First-principles data

At the r²SCAN molecular dynamics level, a primary knock-on aluminum atom in Al$_2$O$_3$ (structure: corundum, PKA coordination: 6 O, cell: 190 atoms, temperature: 0 K, recoil angle to [0001]: ~3°, angle from head-on to a bonded neighbor: 46°, impact parameter: 0.1 Å (Al atom 2.6 Å ahead), recoil energy: 46.9 eV, one trajectory) shows a number of Al lattice sites left unoccupied of 1, a number of O lattice sites left unoccupied of 0.00, a number of displaced atoms remaining (interstitial, off-site or antisite) of 2, a number of atoms that replaced another atom of the same element of 1 and a final distance of the primary recoil atom from its original lattice site of 2.0 Å.